Computed values

Q: What does r2SCAN molecular dynamics give for the recoil ejection of O from the surface of reconstructed, unterminated monoclinic HfO2 (001) (single trajectory, O bonded to 4 Hf atoms of the slab and 2.13 Å lower than the highest atom, given 13.89 eV of kinetic energy along the outward normal, 1.06 nm² supercell, T = 0 K)?
A: The magnetisation integrated within the O's atomic spheres at t = 39.92 fs is 1.01 μB, the magnetisation integrated within the O's atomic spheres at t = 50.64 fs is 1.19 μB, the magnetisation integrated within the O's atomic spheres at t = 63.73 fs is 1.34 μB and the magnetisation integrated within the O's atomic spheres at t = 79.03 fs is 1.41 μB.

Task: estimate the r2SCAN molecular dynamics result for the recoil ejection of O from the surface of bare a-InGaZnO4 (single trajectory, O bonded to 2 Ga atoms of the slab and 0.38 Å lower than the highest atom, given 7.416 eV of kinetic energy along the outward normal, 1.16 nm² supercell, T = 0 K) (remark: a learned potential made the glass).
Answer: magnetisation integrated within the O's atomic spheres at t = 5.94 fs 0.00 μB, magnetisation integrated within the O's atomic spheres at t = 13.4 fs 0.00 μB, magnetisation integrated within the O's atomic spheres at t = 23.64 fs 1.25 μB, magnetisation integrated within the O's atomic spheres at t = 33.7 fs 1.34 μB, magnetisation integrated within the O's atomic spheres at t = 49.91 fs 1.44 μB and magnetisation integrated within the O's atomic spheres at t = 65.3 fs 1.49 μB

Q: What does r2SCAN molecular dynamics give for the recoil ejection of O from the surface of bare bixbyite In2O3(111) (single trajectory, O bonded to 4 In atoms of the slab and 1.36 Å lower than the highest atom, given 7.58 eV of kinetic energy along the outward normal, 1.78 nm² supercell, T = 0 K)?
A: The magnetisation integrated within the O's atomic spheres at t = 5.68 fs is 0.00 μB, the magnetisation integrated within the O's atomic spheres at t = 11.63 fs is 0.00 μB, the magnetisation integrated within the O's atomic spheres at t = 17.13 fs is 0.00 μB, the magnetisation integrated within the O's atomic spheres at t = 25.12 fs is 0.60 μB, the magnetisation integrated within the O's atomic spheres at t = 35.67 fs is 1.16 μB and the magnetisation integrated within the O's atomic spheres at t = 48.65 fs is 1.28 μB.